DFT results

At the ωB97M-V/SMD//B3LYP-D4 level, the second transition state in the aqueous cleavage of the Si-C bond of Si(OH)2F-CH2SiH3 (a cluster model of SiC or SiCO) by OH⁻ (3 further explicit waters, etchant at 1 mol/L, associative path; at this point: Si-C breaks and H transfer) shows a Wiberg bond order (WBO) of the silicon–carbon bond to the leaving group of 0.17, an intrinsic atomic orbital partial charge on the central silicon atom of 1.94 e and an intrinsic atomic orbital (IAO) charge of the departing carbon of -1.22 e.
At the PBE0-D3(BJ)//ωB97X-D3(BJ) level, the H-loss channel forming CH3CCH2⁻ in DEA to gaseous C3H6 (parent molecule: propene) (remark: not checked against measurements) shows a minimum energy thermochemically required for the reaction at 0 K of 3.93 eV.